NbMoN (P4/nmm, No. 129), -1% isotropic strain within the (001) plane; GGA-PBEsol; density of states within about 0.2 eV of the Fermi level 0.284 states/eV per atom; energy relative to the unstrained cell 5.233 meV/atom; mean in-plane stress, positive in tension -7.106 GPa
CoIn2 (I4/mcm); N12 (remark: doubtful); density of states within about 0.2 eV of the Fermi level 0.741 states/eV per atom
AgCu₂Zn₄ (I4/mmm, No. 139), keeping the MgCu₂Zn₄ lattice; HSE; density of states within about 0.2 eV of the Fermi level 0.207 states/eV per atom
Sc₂ZrIn (P4/mmm, No. 123); mBEEF; density of states within about 0.2 eV of the Fermi level 0.862 states/eV per atom; mean Fermi velocity 3.139 10⁵ m/s
TiAl2 (P6/mmm); LDA+SOC; density of states within about 0.2 eV of the Fermi level 1.050 states/eV per atom
Zr₃Zn (Pm-3m, No. 221); WC; density of states within about 0.2 eV of the Fermi level 0.902 states/eV per atom
ScCdAg₂ (P4mm, No. 99); r2SCAN+SOC; density of states within about 0.2 eV of the Fermi level 0.611 states/eV per atom; mean Fermi velocity 4.465 10⁵ m/s
Y3PS2 (Immm); MS1; density of states within about 0.2 eV of the Fermi level 0.345 states/eV per atom
TaVGa (Imma), +1% biaxial strain in the (100) plane, other dimensions held; HSE12s; density of states within about 0.2 eV of the Fermi level 0.519 states/eV per atom; energy relative to the unstrained cell 4.534 meV/atom; mean in-plane stress, positive in tension 4.700 GPa
In₃Sc₂Au₂Zn (P-4m2, No. 115); BLYP; density of states within about 0.2 eV of the Fermi level 0.434 states/eV per atom
Ir₃In (Pm-3m, No. 221), keeping the Pt₃In lattice; DFT-LDA; density of states within about 0.2 eV of the Fermi level 1.119 states/eV per atom
TiMoAu (P4/nmm, No. 129); SCAN; density of states within about 0.2 eV of the Fermi level 0.494 states/eV per atom
PdAuAgIn (I-4m2, No. 119), biaxially strained by -3.6% in the (100) plane, cell otherwise fixed; HSE; density of states within about 0.2 eV of the Fermi level 0.279 states/eV per atom; mean Fermi velocity 12.78 10⁵ m/s; energy relative to the unstrained cell 42.07 meV/atom; mean in-plane stress, positive in tension -12.04 GPa
MoPt₂ (I4/mmm, No. 139), keeping the TaPt₂ lattice; r²SCAN; density of states within about 0.2 eV of the Fermi level 0.795 states/eV per atom; mean Fermi velocity 2.237 10⁵ m/s
ordered GaSb₀.₇₅As₀.₂₅ (R3m, No. 160); r²SCAN; density of states within about 0.2 eV of the Fermi level 0.026 states/eV per atom
YVOSe₂ (C2/m, No. 12), external pressure of 10 GPa; r²SCAN; density of states within about 0.2 eV of the Fermi level 0.108 states/eV per atom; spin polarisation near the Fermi level 82.14 %; largest spin moment on one atom 1.869 μB